1. melt-quenched amorphous As9Sb23Se68 (at.%): a learned potential (remark: the network and its density may be an artifact of the potential) average coordination 2.446
2. melt-quenched amorphous As7Sb9Se84 (at.%): r2SCAN+rVV10 mean coordination number ⟨r⟩ 2.170, formation energy per atom (E_form) 0.008 eV atom⁻¹
3. amorphous Sb23Se58Te19: r2SCAN+rVV10 mean coordination number ⟨r⟩ 2.365